Calculated properties

Experiment gives MgH2 (rutile type, P42/mnm) a formation enthalpy of -74.5 kJ/mol (298 K). According to DFT-PBEsol, β-magnesium hydride in Pa3̄ has a heat of formation of -0.19 eV/atom.

At the r2SCAN+rVV10 level, Cr₂WMoS₈ in P3m1 (remark: doubtful: it includes the strain energy of another functional's geometry) shows a heat of formation of -0.85 eV/atom.